Computed values

Compound; Symmetry; Case; Functional; Remark; Result
In at the bcc Mo Σ9 (221)[1-10] symmetric tilt GB; -; A = 0.89 nm² per solute; DFT (PBEsol); only its sign in r2SCAN was checked against measurements; free-surface minus interface segregation energy per solute atom (Rice-Wang, negative = embrittling), with the solute at its as-cleaved surface site -1.02 eV
wurtzite Al0.75Sc0.25N co-doped with Ca (4.17% of cation sites) and Si (4.17% of cation sites); -; no applied stress, one SQS realization with cell contents Al32Sc12Si2Ca2N48; HSE06 hybrid DFT; the same calculation in r2SCAN+rVV10 missed its lab check; thickness-mode electromechanical coupling coefficient kt² 15.3 %
amorphous mixed oxide of indium, gallium and zinc in the atomic proportions 2:1:1; -; "O atom (bonded to 1 In, 1 Ga and 1 Zn; 3.42 Å from the defect) at interstitial H (charge -1; as a hydroxyl; nearest metals Zn at 2.1 Å, Zn at 2.3 Å, Ga at 2.3 Å, In at 2.7 Å and In at 3.0 Å)"; r2SCAN meta-GGA; "not checked against measurements; a learned potential made the glass; it may ionize in a larger cell; metals trap two of the electrons, and in HSE06 such forms are almost never as stable as charge +1; without the cell's charged background, about 0.2 eV higher per unit of positive charge; with the core hole its sign may differ"; "initial-state contribution to the O 1s binding energy shift from the average over O atoms in the defect-free film -0.44 eV; initial-state contribution to the O 1s binding energy shift, referenced to the same atom with no defect present -0.17 eV"
SiBCN glass (H atomic fraction 8%, model stoichiometry Si28B24N54C8H10); -; reaction Si-C + H2O → Si-OH + H-C of one molecule with one Si-C bond, at one 1.97 Å bond picked for a low product, with the attacked Si bonded to 3 N and 1 C, and the leaving C to 4 Si at angles of 94°, 115° and 116° to the bond, in the product; r²SCAN+rVV10; "the glass is a bond-switching model; other bonds change too; the molecule splits at another bond first"; "Si–C distance (attacked atom to leaving atom) 3.56 angstrom; Si–O distance (attacked atom to the molecule's O) 1.61 angstrom; distance between the O of the molecule and the transferred H 2.71 angstrom; C(leaving)–H(transferred) distance 1.10 angstrom"
4H-SiC; -; O–O complex (O_i–O_i), 4H polytype, charge -1, spin 1/2, about C1 symmetry, nucleus: Si with 1 O at 1.81 Å and 4 C at 1.90 to 2.00 Å, 2.0 Å from the atom with the most spin; r²SCAN on HSE06 geometries; this charge is never the stable one; atomic spin population (Voronoi partitioning) 0.010 electrons
pair of bare Pt(111) and, as its reference, amorphous SiO2 with 4.1 OH/nm²; -; "initial uptake of HfCl4 after the inhibitor trimethoxy(propyl)silane (100 Pa; a full layer wherever it stays), 10 Pa precursor partial pressure"; transition-state theory on optB88-vdW//r²SCAN+rVV10 (no better than guessing on published processes); "r2SCAN+rVV10 missed its lab check on sticking probabilities; first steps on ideal surfaces, not a film's selectivity; one patch of a glass that a learned potential made; the limits are for a further step that takes 1 s or no time; the slab has a lower form; this approach missed its lab check on selectivity; uptake on Pt(111) is rough"; "lower bound on the uptake rate on Pt(111) relative to that on SiO2 at 150 °C, as log10 -5.4; lower bound on the uptake rate on Pt(111) relative to that on SiO2 at 250 °C, as log10 4.7; lower bound on the uptake rate on Pt(111) relative to that on SiO2 at 350 °C, as log10 2.2; upper limit of log10 of the uptake rate on Pt(111) over that on SiO2 at 150 °C 0.0; upper limit of log10 of the uptake rate on Pt(111) over that on SiO2 at 250 °C 7.7; upper limit of log10 of the uptake rate on Pt(111) over that on SiO2 at 350 °C 7.3"
aqueous cleavage of the Si-N bond of Si(SiH3)(NH2)2-NHSiH3 (a cluster model of silicon-rich nitride) by acid hydrolysis with H3O⁺; -; 3 added explicit waters, c(etchant) = 1 mol/L, along the associative path; LC-ωPBE-D3(BJ)/SMD//B3LYP-D4; "this method missed its lab check; no saddle was found, so a constrained structure stands in for it"; free energy of the Si–N bond-breaking transition state TS4 relative to the isolated reactants at 25 °C -29.4 kJ mol⁻¹
bare Rh(111); -; "surface Rh atom (bonded to 9 Rh, and to Br of the adsorbate; level with the adsorbate-free surface's top heavy atom; one of 6 alike) beside reacted Br2 (split into 2 × Br (on Rh)), coverage 1.01 per nm²"; r²SCAN+rVV10; other products may be lower; "lower end of the Rh–Rh bond-length range 2.66 angstrom; longest Rh-Rh bond distance 2.74 angstrom; surface–adsorbate Rh–Br bond length 2.53 angstrom"
amorphous SiO2 with 4.1 OH per nm²; -; "reaction O-H* + MoO2Cl2 → O-MoO2Cl* + HCl at a full inhibitor layer of pyridine (bound by pyridine → pyridine*; 2.1 per nm²), less one molecule per cell,, 1.45 nm² cell, gas at 10 Pa"; transition-state theory on HSE06-D3(BJ)//r²SCAN+rVV10; "not checked against measurements; one patch of a glass that a learned potential made; the slab has a lower form; with estimated vibrations"; "log10 of the site-normalized net reaction rate in s⁻¹ at 250 °C, with competing channels neglected 1.4; log10 of the site-normalized net reaction rate in s⁻¹ at 400 °C, with competing channels neglected 1.0; log10 of the site-normalized net reaction rate in s⁻¹ at 550 °C, with competing channels neglected 0.8"
cubic AlAs; -; B interstitial (B_i), defect charge +1, concentration 1e20 cm⁻³, carrier-phonon scattering not included; r²SCAN + T-matrix and Boltzmann transport; "this method missed its lab check on dopants that give free carriers; the defect's scattering is probably a little low"; κ_L (300 K, massless defect, IFC perturbation only) 32.2 W m-1 K-1
reaction chain-C6* → CCCCC* + C* on Co/Si-terminated CoSi(100); -; chain-C6: a chain of bare carbon atoms; harmonic transition-state theory on rev-vdW-DF2; "this method missed its lab check on barriers; the barrier may be far too high, as the path may not begin at the reactant's lowest pose"; "log10 of the forward rate constant in s⁻¹ at 200 °C -3.7; log10 of the forward rate constant in s⁻¹ at 300 °C -0.9; log10 of the forward rate constant in s⁻¹ at 400 °C 1.0"
O-precovered Ru(0001) (0.25 ML, hcp sites, 2×2); -; "C atom (bonded to 2 H and 2 C; one of 2 alike) of intact adsorbed BuSH, adsorbed at an areal density of 0.99/nm²"; r²SCAN on r²SCAN+rVV10 geometries; the hole is probably overscreened in this small cell; "net Bader charge of the core-ionized carbon atom, core-hole charge included -1.08 e; gain in QTAIM electron population of the adsorbate due to the core hole (exaggerates the charge transfer) 0.34"
the gas-phase silylation TaF5 + SiH2Cl2 → Ta(SiHCl2)F4 + HF; -; -; CCSD(T)//ωB97X-D3(BJ); not checked against measurements; enthalpy of reaction at 298 K 179.7 kJ mol⁻¹
gaseous ZrCl2Br⁻; -; singlet, anion of: bromodichlorozirconium; ωB97X-D3(BJ); a ground state's spin is unsure; "centre-to-ligand Zr–Cl distance 2.400 angstrom; Zr–Br interatomic distance 2.560 angstrom; smallest angle subtended at zirconium by its bromine and chlorine neighbours 118 deg; largest angle subtended at Zr by Br and Cl 119 deg; Cl-Zr-Cl bond angle 123 deg"
wurtzite ZnO; P63mc; Mg on Zn's site next to Si on Zn's site, charge +2, atom: O with 1 Si at 1.67 Å, 1 Mg at 2.06 Å and 2 Zn at 2.15 Å, 1.7 Å from the defect; r²SCAN ΔSCF; such values missed their lab check; "ΔE_B(O 1s) relative to the perfect crystal 2.22 eV; O 1s initial-state CLS vs. defect-free bulk 1.65 eV; final-state relaxation contribution to the O 1s BE shift from the perfect-lattice value 0.57 eV"
gas-phase ligand exchange between SiCl4 and Al(C2H5)3 to form SiCl3CH2CH3 and Al(C2H5)2Cl; -; -; transition-state theory with Eckart tunneling on ωB97M-V//ωB97X-D3(BJ); not checked against measurements; "base-10 logarithm of the high-pressure-limit probability of reaction per collision at 100 °C -16.8; base-10 logarithm of the high-pressure-limit probability of reaction per collision at 200 °C -14.6; base-10 logarithm of the high-pressure-limit probability of reaction per collision at 300 °C -13.1; base-10 logarithm of the high-pressure-limit probability of reaction per collision at 400 °C -12.1"
fluorite AuAl2(110) with one adsorbed Cl atom per cell; -; 153 Å² surface cell; r2SCAN meta-GGA; "not checked against measurements; the bare face reconstructs in this cell"; "k∥-conserving fraction of electron reflection 0.80; R_inter (fraction of electrons reflected into another band) 0.21"
non-crystalline Al2SiO5; -; one N2 molecule, most stable location in one simulation box, center-to-nearest-atom distance in undisturbed glass: 2.6 Å, shortest contact: N···O 2.67 Å; r²SCAN on r²SCAN+rVV10 geometries; "not checked against measurements; a learned potential made the glass"; E_sol (vs. free gas, < 0 if bound) 0.40 eV
Y-doped tetragonal ZrO2 (P42/nmc, 6.25% cation substitution, 1.56% of O sites vacant for charge compensation) with dopants sequentially filling adjacent cation planes perpendicular to the b axis of the polar phase; -; variable-cell relaxation to zero stress, Zr30Y2O63 supercell; r2SCAN meta-GGA; not checked against measurements; calculated band-gap energy (counting any defect levels) 4.5 eV
bare Ir(111) slab; -; "surface Ir atom (bonded to 9 Ir, and to Si of the adsorbate; 0.1 Å above the adsorbate-free surface's top heavy atom) beside reacted SiMe3Cl (split into C3H9Si (on Ir) and Cl (on Ir)), adsorbed at an areal density of 0.98/nm²"; RPBE ΔSCF on r²SCAN+rVV10 geometries; "its lab check passed, but had no case like this; other products may be lower"; "Ir 4f7/2 binding energy (referenced to the Fermi level, calibrated to one measured line) 60.38 eV; ΔE_B(Ir 4f7/2) relative to the substrate line -0.43 eV"
clean TiN(100); -; Al atom (bonded to 3 Cl, and to N of the surface) of intact adsorbed AlCl3, adsorbed at an areal density of 0.86/nm²; PBEsol ΔSCF on r²SCAN+rVV10 geometries; "its lab check passed, but had no case like this; its calibration, in a metal, may not carry over"; Al 2p3/2 binding energy (referenced to the Fermi level, calibrated to one measured line) 75.09 eV
free-standing (001) slab of polar orthorhombic (Pca21) Hf0.5Zr0.5O2 with 6 cation layers; -; polar axis c, Hf and Zr in alternate planes, at -3% biaxial strain, with 1 × (OH⁻ added on the positive face and H⁺ added on the negative face) per 25 Å² cell; PBEsol on r²SCAN+rVV10 geometries; "not checked against measurements; sensitive to the arrangement of H"; vacuum level difference between the polar faces (positive minus negative) -0.62 eV
reactant adduct in the vapor-phase protolysis step MoO2I2 + HCOOH → MoO2(HCOO)I + HI; -; multiplicity: singlet; ωB97X-D3(BJ); -; "molybdenum–iodine distance for the bond that the reaction cleaves 2.60 angstrom; Mayer bond order of the Mo–I bond broken in the reaction 1.13; hydrogen–oxygen distance for the bond that the reaction cleaves 0.99 angstrom; Mayer bond order of the H–O bond broken in the reaction 0.91; Mo-O bond distance (bond that forms during the reaction) 2.44 angstrom; Mo–O Mayer BO (bond made in the reaction) 0.23"
4H polytype of SiC (P6₃mc) in which phosphorus occupies 1.56% of the silicon sites (7.6×10²⁰ dopants per cm³); -; neutral impurity under periodic boundary conditions, cubic-like (k) site surrounded by 4 C, site-symmetry group 3m, cell held at the undoped r2SCAN lattice, without spin-orbit coupling; TASK on r²SCAN geometries; "not checked against measurements; another form is close in energy, and other methods may prefer it"; free electrons per dopant 1
amorphous In-Ga-Zn oxide (In:Ga:Zn = 1:2:1); -; "O atom (bonded to 2 Ga and 1 Zn; 3.04 Å from the defect) at an O vacancy holding one H (charge -1; as H on metal; the missing O was bonded to 3 Ga; nearest metals In at 1.6 Å, Zn at 1.7 Å, In at 2.6 Å, Ga at 2.7 Å and Zn at 3.9 Å)"; HSE06 on r²SCAN geometries; "such values missed their lab check; a learned potential made the glass; metals trap two of the electrons, and in HSE06 such forms are almost never as stable as charge +1"; ¹⁷O NMR quadrupolar coupling parameter C_Q 5.78 MHz
Li2AgSn; F-43m; monocrystalline, zero surface specularity, mean over crystallographic orientations; RPBE + a Boltzmann size-effect model; "not checked against measurements; its bulk resistivity comes from a calculation that missed its lab check"; "film resistivity ρ at t = 5 nm, T = 295 K 22.5 μΩ-cm; film resistivity ρ at t = 10 nm, T = 295 K 16.8 μΩ-cm; film resistivity ρ at t = 20 nm, T = 295 K 13.7 μΩ-cm; film resistivity ρ at t = 50 nm, T = 295 K 11.9 μΩ-cm"
substitutional F at the O site in a-InGaZnO with In:Ga:Zn = 1:1:4; -; O site originally coordinated by Ga (1.82 Å) and two Zn (1.90, 1.94 Å), E_F at the CBM, referenced to ½F2 and ½O2; HSE06 hybrid DFT; "a learned potential made the glass; not checked against measurements; one site in one model"; "charged-state formation energy (q = +1) -0.41 eV; charged-state formation energy (q = -1) 0.35 eV"
(11-22)[1-100] symmetric tilt grain boundary in AlB2-type TiB2; -; -; RPBE; not checked against measurements; work of separation, W_sep 4.00 J m-2
(0001) surface of AlN with three quarters of the outermost aluminum atoms bonded to OH and the remainder to H2O; -; band of the O-H stretch of hydrogen-bonded OH bonded to Al (one mode per cell), computational cell 1.0 nm² in area; DFT (PBEsol); "not checked against measurements; the slab has an unscreened polarization field"; infrared intensity I_⊥ (per cell, field perpendicular to the surface plane) 6.2 km/mol
Sc-doped tetragonal (P42/nmc) Hf0.5Zr0.5O2 with Sc on 12.5% of cation sites and compensating vacancies on 3.12% of O sites; -; Hf14Zr14Sc4O62 SQS supercell, one configuration, matched to the polar phase's (111) plane at 0% biaxial strain, own lowest-energy orientation; r²SCAN+rVV10; not checked against measurements; "smallest pseudocubic lattice constant 5.061 angstrom; intermediate pseudocubic lattice parameter 5.062 angstrom; longest edge of the pseudocubic cell 5.148 angstrom"
methylated silica glass (SiCOH) with equal numbers of methyl groups and Si atoms (simulation cell Si22C22O33H66); -; reaction Si-CH3 + H2 → Si-H + CH4 of one molecule with one Si-CH3 bond, for one representative 1.84 Å Si–C bond, attacked Si coordinated by 3 O and 1 C, leaving C by 3 H and 1 Si, at 111°, 111° and 111° to the breaking bond; rev-vdW-DF2 on r²SCAN+rVV10 geometries; "barely checked against measurements; the glass is a bond-switching model; other bonds change too; probably about 0.2 eV too low, to judge by coupled cluster on molecules"; "relative TS energy ΔE_TS (w.r.t. the gas-phase reactant and guest-free glass) 2.96 eV; activation energy relative to the molecule's lowest-energy state next to the bond 3.08 eV"
amorphous InGaZnO4 (a-InGaZnO4); -; O atom (neighbours Ga at 1.89 Å (which has 5 O), Zn at 1.91 Å (4 O), In at 2.02 Å (5 O)), pristine, quenched model 7, 1 eV broadening, energies calibrated against the measured ZnO peak; r²SCAN with half a core hole; "such values missed their lab check; a learned potential made the glass"; "leading-edge position of the O K-edge XAS at σ_abs = 0.25 Mb 531.40 eV; center of gravity of the O K-edge absorption from 528 to 548 eV 539.25 eV; energy position of peak 1 of 3 in the O K-edge X-ray absorption near-edge structure 534.2 eV; absorption peak position E_peak at the O K edge (peak 2 of 3) 537.1 eV; energy position of peak 3 of 3 in the O K-edge absorption spectrum 539.8 eV"